{"formula": "gallium aluminum arsenide (Ga4AlAs5)", "sg": "Imm2", "case": "(100) surface plane, 6.0-Å-thick slab", "xc": "PBEsol", "electron affinity χ [eV]": 4.91}
{"formula": "InAlN2", "sg": "P3m1", "case": "(11-20) surface, 5.0 Å film", "xc": "PBE", "calculated energy band gap [eV]": 0.65, "experiment": "Al0.5In0.5N (alloy, wurtzite, P63mc): optical gap 2.56 eV (film, sputtered on sapphire, degenerate n-type 10^20-10^21 cm-3, Burstein-Moss shifted)"}
{"formula": "scandium aluminum nitride (Sc5AlN6)", "sg": "C2/m", "xc": "PBE", "lowest optical-branch frequency at the BZ center (negative for an imaginary mode) [cm⁻¹]": 161.5}
{"formula": "Nb2AsP", "sg": "Imm2", "case": "Ge substituting for As, 20% Ge", "xc": "PW91", "remark": "doubtful", "density of states within about 0.4 eV of the Fermi energy [states/eV per atom]": 0.358}
{"formula": "tungsten molybdenum selenide (WMoSe4)", "sg": "Pmmn", "xc": "rev-vdW-DF2", "lattice parameter along the a axis [Å]": 3.303, "cell parameter along the b axis [Å]": 13.05, "cell length c [Å]": 5.722}
{"formula": "γ-Ni", "case": "(110) surface plane, 9.8-Å-thick slab", "xc": "PBE", "electronic DOS g(EF) [states/eV per atom]": 1.642, "spin polarisation near the Fermi level [%]": -81.86, "highest spin magnetic moment among all atomic sites [μ_B]": 0.749}
{"formula": "indium aluminum oxide (InAlO3)", "sg": "Imma", "xc": "PBE", "mean atomic volume [A^3/atom]": 10.3}
{"formula": "GeSb2Te4", "sg": "R3m", "case": "sheet, 1 layer", "xc": "PBE", "remark": "doubtful", "electron affinity χ [eV]": 4.19}